Calculations on a surface Ir atom (bonded to 9 Ir, and to Br and Ti of the adsorbate; 0.1 Å above the adsorbate-free surface's top heavy atom; one of 3 alike) beside intact adsorbed TiBr4 on pristine iridium (111) substrate (coverage = 0.98/nm2) with PBEsol ΔSCF on r2SCAN+rVV10 geometries (remark: its lab check passed, but had no case like this) yield a core-level Ir 4f7/2 binding energy (from the Fermi level, calibrated to one measured line) of 60.57 eV and a core-level Ir 4f7/2 binding-energy shift (relative to the substrate's own line) of -0.24 eV.